Rb3W (space group Fm-3m) was studied in DFT (r2SCAN) (remark: doubtful: it includes the strain energy of another functional's geometry), where its energy of mixing from Rb and W in the Im-3m structure equals 2078 meV/atom. cubic WRb (space group Pm-3m) was studied in DFT (r2SCAN) (remark: doubtful: it includes the strain energy of another functional's geometry), where its energy of mixing from Rb and W in the Im-3m structure equals 3821 meV/atom.